Computed values

HSE gives a threefold-coordinated Ga with a dangling bond, bonded to two As and one O, near the interface of Al2O3 on the Ga-terminated GaAs(001) surface (0.8 Å into the GaAs from interface 1, the upper cation-terminated (001) face of GaAs against Al2O3, total charge 0, reaction: among the atoms of Ga-H + H′2, a step that breaks Al-H and H-H and forms Ga-H and H-H) (remark: one path at one site in one model; the start was held apart, and is no minimum; not checked against measurements) an energy of the initial state relative to the neutral passivated site alone and H2 in the gas of 1.66 eV.